Simulation summary

Crystal & Symmetry & Functional & Calculated band gap [eV] \\
\hline
YbWN$_{3}$ & C2/c & HSE & 2.84 \\
Bi$_{2}$SnSe$_{4}$ & R-3m & HSE & 0.74 \\